DFT results

We ran RPBE on near-interface Ge dangling bond (back bonds: 2 Ge, 1 O) in GeO2 on Ge(001) (0.9 Å into the Ge from interface 1, total charge 0, reaction: among the atoms of Ge-Cl + H2O, a step that breaks Ge-Cl and O-H and forms Ge-O, Ge-Cl, Ge-O and O-H) (remark: one path at one site in one model; a more direct path may be much lower; may include a change elsewhere in the stack; more than one step, with one saddle converged; not checked against measurements) and found that its forward barrier is 0.68 eV and its reverse barrier is 0.87 eV.